First-principles data

Crystal, Case, Functional, Remark, Relative energy (polar Pca2_1 film = 0) [meV per formula unit]
HfO2 in the tetragonal P42/nmc phase, "in-plane lattice fixed to the polar phase's (011) plane at 0% biaxial strain, most stable orientation of this phase", r²SCAN, the same calculation in r2SCAN+rVV10 missed its lab check, 85.0